Simulation summary

rutile tin(IV) oxide, vacancy–H complex (V_Sn–H_i), charge -2, spin 1/2, about C1 symmetry, nucleus: Sn with 6 O at 2.05 to 2.08 Å, 4.0 Å from the atom with the most spin / HSE06 / spin density integrated over the atom's Voronoi cell: 0.000 electrons
4H-SiC (P63mc), B on Si's site next to a vacancy of C, 4H polytype, charge 0, spin 1/2, on the hexagonal site of C and the quasi-cubic site of Si, about Cs symmetry, nucleus: Si with 3 C at 1.88 Å, with the most spin / PBEsol on HSE06 geometries / spin density integrated over the atom's Voronoi cell: 0.345 electrons
diamond cubic elemental silicon (Fd-3m), Ge–Zn complex (Ge_Si–Zn_Si), charge 0, spin 1, about Cs symmetry, nucleus: Ge with 3 Si at 2.37 to 2.40 Å and 1 Zn at 2.50 Å, part of the defect and with the most spin / PBEsol on HSE06 geometries (remark: the ground state is unsure) / spin density integrated over the atom's Voronoi cell: 0.177 electrons
beta-trisilicon tetranitride (P63/m), Au interstitial (Au_i), charge 0, spin 1/2, about C3h symmetry, nucleus: Au with 9 N at 2.54 to 2.88 Å and 3 Si at 2.70 Å, part of the defect and with the most spin / PBEsol on HSE06 geometries / spin density integrated over the atom's Voronoi cell: 0.405 electrons
zinc-blende GaAs (F-43m), vacancy of Ga, charge 0, spin 3/2, about C3v symmetry, nucleus: Ga with 4 As at 2.45 to 2.46 Å, 6.19 Å from the atom with the most spin, mean of 3 alike / r²SCAN on HSE06 geometries / spin density integrated over the atom's Voronoi cell: 0.011 electrons
monoclinic ZrO2 (P21/c), vacancy of O next to a vacancy of O, charge -1, spin 1/2, on the O site with 4 Zr at a mean 2.21 Å and the O site with 4 Zr at a mean 2.21 Å, about Ci symmetry, nucleus: Zr with 6 O at 2.05 to 2.26 Å, 3.46 Å from the atom with the most spin, mean of 2 alike / HSE06 / spin density integrated over the atom's Voronoi cell: 0.021 electrons / s-orbital spin population in the atom's PAW sphere: 0.002 electrons / PAW-sphere p spin population of the atom: 0.001 electrons / integrated d spin density inside the atomic PAW sphere: 0.009 electrons
zinc-blende SiGe (F-43m), C on Si's site next to a vacancy of Si, an ordered alloy, charge -1, spin 1/2, about Cs symmetry, nucleus: Si with 4 Ge at 2.40 to 2.45 Å, 4.33 Å from the atom with the most spin, mean of 2 alike / DD-PBE0 on HSE06 geometries (remark: the ground state is unsure; may be spin-contaminated) / spin density integrated over the atom's Voronoi cell: 0.023 electrons
indium gallium zinc oxide (P2/m), Sn–vacancy complex (Sn_Ga–V_Zn), Ga and Zn ordered in rows, charge 0, spin 1/2, about C1 symmetry, nucleus: Sn with 5 O at 1.95 to 2.05 Å, part of the defect, 4.84 Å from the atom with the most spin / PBEsol on HSE06 geometries (remark: this charge is never the stable one) / spin density integrated over the atom's Voronoi cell: 0.000 electrons